Simulation summary

Sn2MoO6 in P321, trigonal was studied in r²SCAN+U (remark: has imaginary modes; without LO-TO splitting), where its maximum zone-center phonon frequency (no LO-TO splitting) equals 741 cm-1.